First-principles data

formula, functional, remark, 298 K reaction enthalpy [eV]
reaction Ni(EtCp)2(g) + 37 O3(g) → Ni(s) + 14 CO2(g) + 37 O2(g) + 9 H2O(g), ωB97M-V with measured sublimation enthalpies, this method missed its lab check, -150.22